First-principles data

* first intermediate in the aqueous cleavage of the Si-O bond of SiF3-OSiF3 (a cluster model of SiO2) by HF with H3O⁺, 3 further explicit waters, etchant at 1 mol/L, its parts already together, associative path; at this point: adduct: B3LYP-D4/C-PCM internuclear distance of the scissile Si–O bond to the leaving group 1.669 Å
* freestanding (001)-oriented HfO2 thin film 6 cation layers thick, cut from the ferroelectric orthorhombic Pca2_1 phase, polar axis c, with 2 NH3 taken up on each face per 26 Å² cell, faces named by its polarization as cut: r2SCAN on r2SCAN+rVV10 geometries (remark: not checked against measurements; the film left that phase as it relaxed, and what it became depends on the search; rough, as the bare film leaves this phase) ΔE_ads per NH3 vs. the bare slab (exothermic if negative) -0.851 eV
* gas-phase dissociative ionization e⁻ + Sb(iPr)Cl2 → Sb(iPr)Cl + Cl⁺ + 2 e⁻: PBE0-D3(BJ)//ωB97X-D3(BJ) (remark: not checked against measurements) 0 K thermochemical threshold energy 16.44 eV
* amorphous phase of In-Ga-Zn-O with 1:1:4 cation stoichiometry, O atom (of a hydroxyl; neighbours Zn at 2.03 Å (which has 4 O), Zn at 2.05 Å (4 O), Zn at 2.10 Å (4 O); H at 1.003 Å; 1.0 Å from the defect) at interstitial H (charge -1; as a hydroxyl; nearest metals Zn at 2.5 Å, Zn at 2.5 Å, Zn at 2.5 Å, Zn at 2.6 Å and Zn at 3.1 Å): HSE06 on r2SCAN geometries (remark: such values missed their lab check; a learned potential made the glass; metals trap two of the electrons, and in HSE06 such forms are almost never as stable as charge +1) ¹⁷O NMR quadrupolar coupling parameter C_Q -4.02 MHz, asymmetry parameter η of the electric field gradient tensor 0.47